DFT results

r²SCAN+U+rVV10 gives Br8MnPb2Sr (P2/m, no. 10) a V/N of 33.6 Å³ per atom.
DFT-r2SCAN predicts that Ca2MgRhO6 (C2/m) has a V/N of 11.4 Å³ per atom.
r²SCAN+U predicts that Cs2Cu2F6Ni (C2/m, no. 12) has a V/N of 16.6 Å³ per atom.
DFT-r2SCAN gives Cs3F7Os (P4/mbm, no. 127) a V/N of 20.7 Å³ per atom.
DFT-r2SCAN gives AuCoZr4 (P4/mmm, no. 123) a V/N of 19.9 Å³ per atom.
r²SCAN+rVV10 gives Rb3SbO4 (I-42m) a V/N of 24.2 Å³ per atom.
DFT-r2SCAN predicts that RhSn2Y2 (C2/m, no. 12) has a V/N of 24.1 Å³ per atom.
DFT-r2SCAN gives Ge2Ru2Sr (Fddd, no. 70) a V/N of 20.5 Å³ per atom.